{"compound": "trigonal SnTaVS6", "space_group": "P-31c", "method": "rev-vdW-DF2", "net spin moment [μB per atom]": 0.1}
{"compound": "triclinic MnAu2Ag6", "space_group": "P-1", "method": "HSE06 hybrid DFT", "net spin moment [μB per atom]": 0.5}
{"compound": "tetragonal Y3Fe2B2N3", "space_group": "I4/mmm", "system": "spins ferromagnetic", "method": "MS1", "net spin moment [μB per atom]": 0.3}
{"compound": "orthorhombic Co2Se", "space_group": "Cmcm", "method": "DFT-LDA", "net spin moment [μB per atom]": 0.6}
{"compound": "HTT La2NiO4", "method": "DFT (PBEsol)", "net spin moment [μB per atom]": 0.1}
{"compound": "TiIn2AlO6", "space_group": "R3", "system": "+2% biaxial strain in the (0001) plane, other dimensions held", "method": "DFT (PBEsol)", "net spin moment [μB per atom]": 0.1}
{"compound": "orthorhombic FePtPd3Ir3", "space_group": "Pmm2", "method": "r2SCAN meta-GGA", "net spin moment [μB per atom]": 0.5}
{"compound": "trigonal CrTe3Se8", "space_group": "P-3m1", "method": "HSE06 hybrid DFT", "net spin moment [μB per atom]": 0.2}
{"compound": "orthorhombic CoPt2Cu3", "space_group": "Pmmm", "system": "+1.5% biaxial strain in the (001) plane", "method": "DFT (PBEsol)", "net spin moment [μB per atom]": 0.4}
{"compound": "Mn6GaGe", "space_group": "P4/mmm", "system": "+2% biaxial strain in the (100) plane", "method": "r2SCAN meta-GGA", "net spin moment [μB per atom]": 0.5}
{"compound": "monoclinic HfZr2VN4", "space_group": "Cm", "system": "+1.5% uniaxial strain along [100]", "method": "DFT (PBEsol)", "net spin moment [μB per atom]": 0.0}
{"compound": "rhombohedral OsTlBr6", "space_group": "R-3m", "system": "+1.5% uniaxial strain along [11-20]", "method": "SCAN+rVV10", "net spin moment [μB per atom]": 0.0}
{"compound": "cubic ZrRuMnAl", "space_group": "F-43m", "method": "DFT-LDA", "net spin moment [μB per atom]": 0.5}
{"compound": "trigonal Eu2H3Cl", "space_group": "P-3m1", "system": "+2.4% biaxial strain in the (0001) plane", "method": "HSE06 hybrid DFT", "net spin moment [μB per atom]": 2.3}
{"compound": "orthorhombic MgV2O4", "space_group": "Cmcm", "method": "HSE06 hybrid DFT", "net spin moment [μB per atom]": 0.6}
{"compound": "tetragonal VPt2Ge", "space_group": "I4/mmm", "system": "on the lattice of VNi2Ge", "method": "DFT (PBEsol)", "net spin moment [μB per atom]": 0.3}